Computed values

Within LAK on r²SCAN geometries, cubic ZnS (F-43m) doped with Ga on 1.56% of the Zn sites (4.0×10²⁰ cm⁻³) (periodic array of neutral dopants, at the undoped r2SCAN lattice, no spin-orbit coupling) (remark: not checked against measurements; one dopant per cell can't show mixed charge states) is found to have a number of delocalized host-band carriers per dopant atom of 0.00.

4H-SiC (P63mc) with Cd on 6.25% of the Si sites (3.0×10²¹ cm⁻³) (periodic array of neutral dopants, site beside 4 C (hexagonal), at the undoped r2SCAN lattice, site symmetry 3m, no spin-orbit coupling) was studied in LAK on r²SCAN geometries (remark: not checked against measurements; another form is close in energy, and other methods may prefer it; one dopant per cell can't show mixed charge states), where its number of delocalized host-band carriers per dopant atom equals 0.00.

Cd-doped cubic BN (F-43m) with 1.56% of the B sites substituted (1.3×10²¹ cm⁻³) (periodic array of neutral dopants, at the undoped r2SCAN lattice, no spin-orbit coupling) was studied in LAK on r²SCAN geometries (remark: not checked against measurements; one dopant per cell can't show mixed charge states), where its number of delocalized host-band carriers per dopant atom equals 0.00.

Ce-doped cubic SrTiO₃ (Pm-3m) with 12.5% of the Ti sites substituted (2.1×10²¹ cm⁻³) (periodic array of neutral dopants, at the undoped r2SCAN lattice, no spin-orbit coupling) was studied in TASK on r²SCAN geometries (remark: not checked against measurements; forms that distort the whole host were lower), where its number of delocalized host-band carriers per dopant atom equals 0.00.

Within LAK on r²SCAN geometries, 4H-SiC (space group P6₃mc) in which Be replaces 6.25% of the C atoms (3.0×10²¹ cm⁻³) (periodic array of neutral dopants, site beside 4 Si (quasi-cubic), at the undoped r2SCAN lattice, site symmetry 3m, no spin-orbit coupling) (remark: not checked against measurements; another form is close in energy, and other methods may prefer it; one dopant per cell can't show mixed charge states) is found to have a number of delocalized host-band carriers per dopant atom of 0.00.

MgZnO₂ (Pmc2₁) with 12.5% Sb substitution for Zn (2.6×10²¹ cm⁻³) (ordered alloy, periodic array of neutral dopants, at the undoped r2SCAN lattice, site symmetry m, no spin-orbit coupling) was studied in TASK on r²SCAN geometries (remark: not checked against measurements; the host is distorted throughout the cell; another form is close in energy, and other methods may prefer it; one dopant per cell can't show mixed charge states), where its number of delocalized host-band carriers per dopant atom equals 0.00.

GaN (P63mc) at a doping level of 2.7×10²¹ cm⁻³ (6.25% substitution of Ga by B) (periodic array of neutral dopants, at the undoped r2SCAN lattice, no spin-orbit coupling) was studied in HSE06 on r²SCAN geometries (remark: not checked against measurements), where its number of delocalized host-band carriers per dopant atom equals 0.00, its computed undoped host band gap equals 3.199 eV and its computed gap between occupied and unoccupied bands of the doped supercell at the sampled k-points equals 3.035 eV.

Sn-doped MgZnO₂ (Pmc2₁) with 3.12% of the Mg sites replaced by Sn (6.6×10²⁰ cm⁻³) (ordered alloy, periodic array of neutral dopants, at the undoped r2SCAN lattice, no spin-orbit coupling) was studied in LAK on r²SCAN geometries (remark: not checked against measurements; one dopant per cell can't show mixed charge states), where its number of delocalized host-band carriers per dopant atom equals 0.00.

Within DFT-r2SCAN, GaAs (F-43m) with F on 6.25% of the As sites (1.4×10²¹ cm⁻³) (periodic array of neutral dopants, at the undoped r2SCAN lattice, site symmetry mm2, no spin-orbit coupling) (remark: not checked against measurements; the host is distorted throughout the cell; one dopant per cell can't show mixed charge states) is found to have a number of delocalized host-band carriers per dopant atom of 0.00.

4H-SiC (space group P6₃mc) in which O replaces 6.25% of the C atoms (3.0×10²¹ cm⁻³) (periodic array of neutral dopants, site beside 4 Si (hexagonal), at the undoped r2SCAN lattice, site symmetry m, no spin-orbit coupling) was studied in TASK on r²SCAN geometries (remark: not checked against measurements; the structure may be peculiar to so small a cell; another form is close in energy, and other methods may prefer it; one dopant per cell can't show mixed charge states), where its number of delocalized host-band carriers per dopant atom equals 0.00.